At the DFT-r2SCAN level, Cr2Pt6B in Fm-3m shows a reflectivity at 450 nm of 59 %, a reflectivity at 550 nm of 65 %, a reflectivity at 633 nm of 62 % and a reflectivity at 650 nm of 62 %.